r2SCAN gives AgAu10Ga2 (Fmmm) a states at Fermi level with spin-orbit coupling of 0.27 per eV per atom.
r2SCAN predicts that NiZn4 (I4/m) has a permittivity at 633 nm (ε1) of -7.4 and a permittivity at 633 nm (ε2) of 27.
r2SCAN predicts that Pd8Ga2Al (C2/m) has an energy of formation of -0.56 eV/atom.
r2SCAN predicts that LaZnGa4 (Cmcm) has an interband ε2 (3 eV) of 15 and an interband ε2 (5 eV) of 5.9.
r2SCAN predicts that MnCo5 (P4/mmm) has a net moment of 2.15 μB/atom.
r2SCAN predicts that NaMoSbO5 (P21/c) has a gap slope with pressure of -37.0 meV/GPa, a calculated gap slope with log volume of 1.51 eV, a calculated least direct gap slope with log volume of 1.81 eV and a hydrostatic bulk modulus of 40.7 GPa.
r²SCAN+U shifted to the HSE06 gap predicts that Ba2LuCrO6 (Fm-3m) has a refractive index at long wavelengths of 2.58, an electronic permittivity of 6.68, a refractive index at 589 nm of 1.63, an onset of direct absorption at 1 per μm of 1.81 eV, a calculated onset above band gap of 0.00 eV and an onset of direct absorption at 10 per μm of 1.81 eV.
r2SCAN predicts that TiMnGaC (P-3m1) has an energy of formation of -0.50 eV/atom.
r2SCAN predicts that TlHg3F7 (C2/m) has a volume of 16.3 Å³/atom.
r2SCAN gives Ca2Pt2Si (C2/c) a plasma frequency of 3.70 eV, a rms Fermi velocity of 5.08 ×10⁵ m/s, a resistivity times mean free path of 19.7 ×10⁻¹⁶ Ω m², a lowest plasma frequency of 2.12 eV, a highest plasma frequency of 5.64 eV and a resistivity times mean free path along best axis of 9.21 ×10⁻¹⁶ Ω m².
r²SCAN+U gives alpha-MnMoO4 a mean Bader charge (Mn) of 1.63 e, a mean Bader charge (Mo) of 2.77 e and a mean Bader charge (O) of -1.10 e.
r2SCAN gives Hf2PtAg3 (P4mm) a states at the Fermi level per eV per atom of its element (Hf 5d) of 0.48, a states at the Fermi level per eV per atom of its element (Pt 5d) of 0.11 and a states at the Fermi level per eV per atom of its element (Ag 4d) of 0.025.
r2SCAN gives Mg5Ga6 (Cmmm) a volume of 19.7 Å³/atom.
r2SCAN gives MgRhPt3 (Cmcm) a volume of 14.9 Å³/atom.
r2SCAN predicts that InB5O8(OH)2 (C2) has a hole mass (at 25° from [101]) of 7.5 m_e, a hole mass (at 12° from [10−1]) of 8.1 m_e and a hole mass (along b) of 8.7 m_e.
r2SCAN gives EuNi2P4 (Fddd) a states at the Fermi level per eV per atom of its element (Eu 5d) of 0.21, a states at the Fermi level per eV per atom of its element (Eu 4f) of 0.59, a states at the Fermi level per eV per atom of its element (Ni 3d) of 0.47 and a states at the Fermi level per eV per atom of its element (P 3p) of 0.22.